When the reaction O-B(OMe)2* + H2O → O-B(OH)(OMe)* + MeOH (co-reactant's ligand exchange; following O-H* + B(OMe)3 → O-B(OMe)2* + MeOH; the grafted B is bonded to one O of the surface) on (101) surface of α-cristobalite SiO2 with 4.9 Q³ silanols per nm² (1.63 nm² cell) is calculated with HSE06-D3(BJ)//r²SCAN+rVV10, the lowest unoccupied level of the slab (after the step, with any gaseous product gone, relative to vacuum) is -1.47 eV. When the etch step (*Si)3Si(OH) + HF(g) + HF(g) → (*Si)3SiF + HF(g) + H2O(g) (HF replacing OH, with a second HF as the proton's relay) on OH-Si(111) (every atop Si site bearing one OH) (1.15 nm² cell) is calculated with r²SCAN+rVV10 (remark: its k-points omit Γ, so the gap may be too wide), the lowest unoccupied level of the slab (after the step, with any gaseous product gone, relative to vacuum) is -3.46 eV. When the etch step (*Ge)(*Si)SiF2 + HF(g) + H2O(g) → (*Ge)SiF3 + *SiH + H2O(g) (HF breaking the Si-Si back bond, with H2O as the proton's relay; once the site has reacted with 1 HF) on H/Si0.5Ge0.5(100)-(2×1) at a coverage of one H on each dimer atom (at the Si that starts bonded to F at 1.60, F at 1.61, Si at 2.35 and Ge at 2.39 Å, whose 2.35 Å bond breaks, 1.22 nm² cell) is calculated with HSE06-D3(BJ)//r²SCAN+rVV10 (remark: its k-points omit Γ, so the gap may be too wide; one random arrangement of the alloy), the lowest unoccupied level of the slab (after the step, with any gaseous product gone, relative to vacuum) is -3.36 eV.